CoSeS in P3m1, #156, 2D slab, 2L by r²SCAN+rVV10 -> mean distance to the nearest neighbour 2.264 Å, height between the outermost atoms 7.741 Å, mean spacing of the layers 5.200 Å
YZn2Ga2 (100) surface in P4/nmm, #129, film 4.1 angstroms in thickness by r2SCAN meta-GGA -> mean distance to the nearest neighbour 2.605 Å, distance between the film's outermost nuclei 2.537 Å, shortest distance between two atoms 2.490 Å
CoPt3 (11-20) surface in R-3m, #166, film 6.8 angstroms in thickness by r2SCAN meta-GGA -> mean distance to the nearest neighbour 2.547 Å, distance between the film's outermost nuclei 5.280 Å, shortest distance between two atoms 2.394 Å
YRuO4 (001) surface in P21/c, #14, film 10.8 angstroms in thickness by r2SCAN meta-GGA -> mean distance to the nearest neighbour 1.950 Å, distance between the film's outermost nuclei 10.03 Å, shortest distance between two atoms 1.803 Å